Computed values

Ta3VWCr (Imm2) was studied in rVV10 (remark: doubtful: it includes the strain energy of another functional's geometry), where its energy of mixing ΔE_mix (reference states: Ta4WCr and V4WCr, both in space group P4/mmm) equals 37.43 meV/atom.